{"compound": "pristine Cu(111)", "system": "C atom (bonded to O and Ni, and to Cu of the surface; one of 3 alike) of intact adsorbed Ni(CO)4, θ = 1.14 nm⁻²", "method": "r2SCAN+rVV10", "bonded C–O distance [angstrom]": 1.16, "bonded C–Ni distance [angstrom]": 1.95, "C–Cu bond length to the surface [angstrom]": 1.95, "perpendicular height above the outermost heavy atom of the adsorbate-free substrate [angstrom]": 2.0}
{"compound": "antipolar o-Hf0.5Zr0.5O2 (Pbca) with 6.25% Eu cation substitution compensated by 1.56% vacancies on the O sublattice", "system": "no applied stress, one SQS realization with cell contents Hf15Zr15Eu2O63", "method": "HSE06 on r2SCAN+rVV10 geometries", "remark": "not checked against measurements; 4f levels left out", "calculated E_g (counting any defect levels) [eV]": 5.03}
{"compound": "N2 on 4H-polytype SiC(0001) whose top Si atoms each carry one H", "system": "undissociated, 1.02 molecules/nm²", "method": "rev-vdW-DF2//r2SCAN+rVV10", "remark": "not checked against measurements", "ΔE_ads (negative means binding) [eV]": -0.07}
{"compound": "aqueous conversion of [Zr(C5H8NO4)(OH)3(H2O)] (octahedral, singlet, ligand bound by 2 carboxyl O, protonated at amine N) to [Zr(C5H7NO4)(OH)2(H2O)2] (pentagonal bipyramidal, singlet, ligand bound by 1 amine N and 2 carboxyl O)", "system": "balanced by liquid water; ligand, in any protonation state: L-glutamate", "method": "ωB97M-V/SMD//B3LYP-D4 with 12 explicit outer waters and a learned potential's vibrations", "remark": "not checked against measurements; unsure by about 10 kJ/mol", "standard Gibbs energy change at 25 °C [kJ mol⁻¹]": 8.0}
{"compound": "CH4 adsorbed on Ni-terminated δ-Ni2Si(100) (axes b < a < c) precovered with 7.6 CH3 per nm²", "system": "1.05 nm² cell", "method": "rev-vdW-DF2", "remark": "the search may have missed a lower arrangement of the layer", "adsorbate C–H bond length [angstrom]": 1.10}
{"compound": "an O vacancy with added N near the interface of monoclinic HfO2(001) on amorphous SiO2", "system": "0.6 Å into the amorphous SiO2 from interface 1", "method": "HSE06 hybrid DFT", "remark": "one site in one model; includes a wider rearrangement of the stack; its depth differs with its charge; not checked against measurements", "N binding energy at fixed charge state q = +2 (free-atom reference, positive = bound) [eV]": 1.50}
{"compound": "cubic Y2O3", "space_group": "Ia-3", "system": "vacancy of O next to a vacancy of Y, charge -2, spin 1/2, on the Y site with 6 O at a mean 2.28 Å, about C1 symmetry", "method": "PBEsol on HSE06 geometries", "total spin population on the O atoms [electrons]": 0.31, "total spin population on the Y atoms [electrons]": 0.69}
{"compound": "InGaZnO4 (IGZO)", "space_group": "P2/m, no. 10", "system": "Ga on the Zn site complexed with a vacant In site, ordered cation arrangement, at the In site with 6 O nearest neighbours, mean distance 2.19 Å, net magnetization 2 μB in charge state +2 and 1 μB in charge state +1", "method": "r2SCAN + one-dimensional multiphonon theory with HSE06 coupling", "remark": "the same atoms are lower as another defect; one charge would lose its carrier to a band; from an extrapolated curve; such values missed their lab check badly, and real capture can be far faster", "σ_p(T = 300 K) for direct multiphonon capture of a hole at a defect of charge +1 [cm²]": 2.3e-22}
{"compound": "the reaction Si3H8* + F* → SiH3SiH2SiH2* + HF* on Si-terminated tetragonal MoSi2(112) precovered with 14.5 F per nm²", "system": "1.24 nm² cell", "method": "harmonic transition-state theory on r2SCAN+rVV10//rev-vdW-DF2", "remark": "the same calculation in rev-vdW-DF2 missed its lab check on clean surfaces' barriers; the surface itself rearranges; the layer rearranges into a lower form than its reference; the layer has a lower arrangement that the search missed; the barrier may be far too high, as the path may not begin at the reactant's lowest pose; the layer rearranges into a higher form than its reference, and a lower one may exist; may include a further rebuilding of the surface", "log10 of the forward rate coefficient in s⁻¹ per surface site at 200 °C, for unit coverages of the reactants": -26.2, "log10 of the forward rate coefficient in s⁻¹ per surface site at 300 °C, for unit coverages of the reactants": -19.5, "log10 of the forward rate coefficient in s⁻¹ per surface site at 400 °C, for unit coverages of the reactants": -14.8}
{"compound": "Si (silicon)", "system": "substitutional Zn atom complexed with interstitial Na, charge 0, spin 1/2, about Cs symmetry, nucleus: Na with 1 Zn at 2.50 Å and 9 Si at 2.54 to 2.83 Å, part of the defect, 2.77 Å from the atom with the most spin", "method": "DD-PBE0 on HSE06 geometries", "remark": "probably depends on the cell's size", "²³Na quadrupolar coupling constant C_Q [MHz]": -1.39, "Voronoi atomic spin population ρ [electrons]": 0.016}
{"compound": "WOF4 adsorbate on tetragonal WSi2(112) (Si termination) precovered with CH3 at 4.8 nm⁻²", "system": "1.24 nm² surface supercell", "method": "rev-vdW-DF2", "net charge of the adsorbed species by Bader analysis [e]": -0.27, "change in surface work function after adsorption [eV]": 0.83, "harmonic ν_max of the adsorbate [1/cm]": 1022}
{"compound": "YAG (Y3Al5O12)", "space_group": "Ia-3d", "system": "Au on Al's site, on the 24d site with 4 O neighbours at a mean 1.77 Å", "method": "r2SCAN with HSE06 band edges", "remark": "not converged with the cell's size; spin-orbit coupling matters here, and is left out; less sure for a partly filled d or f shell; a charge may not be stable; an unsure finite-size correction; the carriers may be the host's own; the host's gap may be too narrow", "charge-state transition level (+3/+2) referenced to the VBM [eV]": 0.00, "charge-state transition level (+3/+2) under the CBM [eV]": 6.25}
{"compound": "tetragonal BTO", "system": "Pt incorporated on the Ba sublattice", "method": "HSE06 hybrid DFT", "remark": "the perfect host is probably unstable at 0 K; not converged with the cell's size; spin-orbit coupling matters here, and is left out; less sure for a partly filled d or f shell; an unsure finite-size correction; the host's gap is unsure", "charge-state transition level (+6/+5) referenced to the VBM [eV]": 0.40, "charge-state transition level (+6/+5) under the CBM [eV]": 2.95}
{"compound": "monoclinic zirconium dioxide", "system": "Cl incorporated on the O sublattice complexed with F incorporated on the O sublattice, charge +1, spin 1/2, on the O site with 3 Zr at a mean 2.09 Å and the O site with 3 Zr at a mean 2.09 Å, about C1 symmetry, nucleus: Cl with 3 Zr at 2.45 to 2.64 Å, 1 F at 2.61 Å and 3 O at 2.69 to 2.79 Å, part of the defect, 2.45 Å from the atom with the most spin", "method": "DD-PBE0 on HSE06 geometries", "remark": "the isotropic part lacks core polarization", "isotropic part of the ³⁵Cl hyperfine interaction [MHz]": -2.46, "b(³⁵Cl) (with A∥ = a + 2b) [MHz]": 0.99}
{"compound": "rutile titanium dioxide", "space_group": "P42/mnm, no. 136", "system": "Co incorporated on the Ti sublattice, spin-polarized, total moment 3 μB at charge state +2 and 2 μB at charge state +1", "method": "HSE06 hybrid DFT", "remark": "the same atoms are lower as another defect; one charge is never the lowest (negative U); the carrier changes its orbital on the way; depends on the cell's size; the host also self-traps holes; from an extrapolated curve; such barriers missed their lab check, and real ones can be far lower", "height of the crossing point above the initial-state minimum in the configuration coordinate diagram, hole capture at q = +1 [eV]": 0.08, "Marcus hole-capture barrier, q = +1 [eV]": 0.07}
{"compound": "rhombohedral LaAlO3", "space_group": "R-3c", "system": "N on O's site, net spin 1 μB at charge 0 and 0 μB at charge -1", "method": "HISS", "remark": "from an extrapolated curve; such barriers missed their lab check, and real ones can be far lower", "height of the crossing point above the initial-state minimum in the configuration coordinate diagram, hole capture at q = -1 [eV]": 0.57}
{"compound": "a-SiO2 with 4.1 F atoms/nm²", "system": "etch step (*O)3SiF + HF(g) → (*O)2SiF2 + *OH (HF breaking the Si-O back bond), 1.45 nm² slab cell, reaction at the Si with starting bonds of 1.56 Å to F and 1.61, 1.62 and 1.64 Å to O, of which the 1.64 Å one is cleaved", "method": "r2SCAN+rVV10", "remark": "one edge is a state of the slab's back; one patch of a glass that a learned potential made; one site of one small amorphous model; the surface is metastable, as it has a lower form", "calculated pre-reaction bandgap of the thin slab with surface states [eV]": 6.49, "calculated HOMO–LUMO gap of the thin slab at the transition state, including surface states [eV]": 6.46, "calculated band gap of the thin slab with adsorbed products, including surface states [eV]": 6.51}
{"compound": "gas-phase dissociative ionization e⁻ + PH2(NMe2) → PH2 + NMe2⁺ (rearranged) + 2 e⁻", "method": "PBE0-D3(BJ)//ωB97X-D3(BJ)", "remark": "not checked against measurements", "thermochemical reaction threshold ΔE(0 K) [eV]": 8.55}
{"compound": "the reactant complex of the gas-phase protolysis Ta(NH2)F4 + NH3 → Ta(NH2)2F3 + HF", "system": "singlet", "method": "ωB97X-D3(BJ)", "H–F separation for the bond created by the reaction [angstrom]": 2.50, "Mayer bond order of the H–F bond formed in the reaction": 0.00}
{"compound": "Pd2Si", "space_group": "P-62m", "system": "Zr migration by the vacancy mechanism, on Pd's site, paired with a vacancy of Pd", "method": "r2SCAN meta-GGA", "remark": "not checked against measurements; activation energies built on it missed their lab check", "migration energy in the (001) plane [eV]": 1.38, "upper bound on the 3D migration barrier [eV]": 2.04, "peak energy of the highest impurity–vacancy exchange step, measured from the most strongly bound impurity–vacancy pair [eV]": 1.32}
{"compound": "clustered-dopant tetragonal (P42/nmc) HfO2 with Y on 12.5% of cation sites and compensating vacancies on 3.12% of O sites, the dopants sitting on neighbouring sites", "system": "fully relaxed Hf28Y4O62 supercell", "method": "r2SCAN+rVV10", "mean bond distance of Y to its bonded neighbours [angstrom]": 2.289}
{"compound": "isolated Zn adatom at the A-type step (square microfacet) of Rh(111)", "method": "transition-state theory on PBEsol", "remark": "the same calculation in r2SCAN+rVV10 missed its lab check on barriers", "edge-diffusion jump rate per path along the base of the step at 25 °C [s⁻¹]": 39000, "edge-diffusion jump rate per path along the base of the step at 100 °C [s⁻¹]": 1.6e+06, "edge-diffusion jump rate per path along the base of the step at 250 °C [s⁻¹]": 1.1e+08, "edge-diffusion jump rate per path along the base of the step at 400 °C [s⁻¹]": 1.2e+09}
{"compound": "nitrogen on the oxygen site near the interface of a-Al2O3 on a-InGaZnO4", "system": "within a-Al2O3, 5.2 Å beyond interface 2, first shell of 3 Al", "method": "HSE06 hybrid DFT", "remark": "one site in one model; one charge is only metastable; a nearby site is lower; a lower state of another sort isn't counted; includes a wider rearrangement of the stack; not converged with the cell's size; an unsure charge correction; this method missed its lab check; includes rebonding", "E − E_V of amorphous InGaZnO4 for the vertical +3 → +4 transition [eV]": 0.64, "Franck-Condon relaxation energy in charge state +4 after the vertical transition from +3 [eV]": 2.39, "mass-weighted displacement ΔQ between charge states +4 and +3 [amu^½ Å]": 5.1}
{"compound": "rutile germania", "system": "interstitial Ni", "method": "r2SCAN meta-GGA", "remark": "this charge state isn't settled", "d_min(Ni–O), q = +3 [angstrom]": 1.77, "d_min(Ni–O), q = +2 [angstrom]": 1.86, "d_min(Ni–O), q = +1 [angstrom]": 1.82}
{"compound": "pristine Co(0001)", "system": "ordered monolayer of the phosphonic acid C18H39O3P (R-PO(OH)2 → RPO3* + H2, R = octadecyl), 1-molecule cell, 3.17 molecules/nm²", "method": "optB88-vdW on rev-vdW-DF2 geometries", "remark": "not checked against measurements; noisy by about 0.05 eV", "WF of the uncoated surface [eV]": 5.23}
{"compound": "elementary step CH2CHCH(CH2)O* + * → CH2CHCHCH2* + O* on Ir(100)", "method": "rev-vdW-DF2", "remark": "this method missed its lab check", "E_TS − E_IS, with the adsorbed reactant as initial state [eV]": 0.66}
{"compound": "BN", "space_group": "F-43m", "system": "interstitial Pt", "method": "HSE06 hybrid DFT", "remark": "the guest may have taken a host atom's site", "d_min(Pt–B), q = +1 [angstrom]": 1.88, "d_min(Pt–B), q = 0 [angstrom]": 1.86, "d_min(Pt–N), q = -1 [angstrom]": 1.90}
{"compound": "MgZnO2", "space_group": "Pmc21, no. 26", "system": "Mn incorporated on the Zn sublattice, ordered alloy", "method": "r2SCAN with HSE06 band edges", "remark": "such peaks were too low in GaN; this method missed its lab check on levels", "vertical emission energy for radiative electron capture by the +1 state [eV]": 0.82}
{"compound": "beta-gallium(III) oxide", "space_group": "C2/m, no. 12", "system": "Br incorporated on the O sublattice, threefold-coordinated O site with two octahedral Ga neighbors, charge state +1, free-carrier scattering neglected, defect concentration 1×10²⁰ cm⁻³, lattice parameters b < c < a", "method": "PBEsol (partly with r2SCAN force constants) + T-matrix and Boltzmann transport", "remark": "the same calculation in r2SCAN missed its lab check on dopants that give free carriers; the defect's scattering is probably a little low", "lattice contribution to the thermal conductivity parallel to a at 300 K [W m⁻¹ K⁻¹]": 10.7, "phonon thermal conductivity in the b direction at 300 K [W m⁻¹ K⁻¹]": 16.7, "lattice thermal conductivity perpendicular to the ab plane at 300 K [W m⁻¹ K⁻¹]": 14.0}
{"compound": "one HCl molecule on a suspended 1H-MoS2 monolayer with a MoS₆ vacancy (one Mo plus its six S neighbours)", "system": "chemisorbed, molecule dissociated", "method": "RPBE-D3(0) on r2SCAN+rVV10 geometries", "remark": "one such state, which may not be the lowest", "total m_spin [μ_B]": 2, "magnitude of the strongest oppositely oriented atomic moment, PAW-sphere integration [μ_B]": 0.12, "maximum atomic magnetic moment, absolute value integrated over the PAW sphere [μ_B]": 0.48}
{"compound": "Ru(10-10) with 6.5×10¹⁴ Cl/cm² on its terrace", "system": "etch step *RuOCl + *Cl → RuOCl2(g) (the Ru is an adatom, and takes Cl from the terrace), surface unit cell of 0.92 nm²", "method": "rev-vdW-DF2//r2SCAN+rVV10", "remark": "not checked against measurements; its electronic state is in doubt; r2SCAN+rVV10's magnetism here may be an artefact; the open-shell product is less sure", "net reaction energy after product desorption [eV]": 5.24, "E_des(product) [eV]": 4.90, "desorption energy of the gaseous product from its lowest adsorbed form found [eV]": 5.03}
{"compound": "interstitial In atom in the vicinity of the a-HfO2/a-InGaZn4O7 interface", "system": "z = 0.4 Å into a-HfO2 (z = 0 at interface 1), nearest bonded atoms 4 O at q = +3 and 3 O at q = +1", "method": "HISS", "remark": "one site in one model; includes a wider rearrangement of the stack; the defect moves or rebonds away from this site; not converged with the cell's size; its depth differs with its charge; the same calculation in HSE06 missed its lab check", "U_eff (q = +2) [eV]": -1.47}